Simulation summary

Fe5Al3 (Cmmm)
functional: BEEF-vdW
calculated band gap: 0.00 eV

ordered In0.375Ga0.125Al0.5Sb0.125As0.875 (Pm), +3.6% biaxial strain in the (100) plane
functional: PET-OMat-S (machine-learned potential)
energy relative to the unstrained cell: 19.74 meV/atom
mean in-plane stress, positive in tension: 3.218 GPa

ordered In0.8Al0.2P0.8Sb0.2 (R3m), +1% uniaxial strain along [0001]
functional: mBEEF
calculated band gap: 0.00 eV

KFeS3 (R-3m)
functional: DFT (PBEsol)
formation energy: -0.59 eV/atom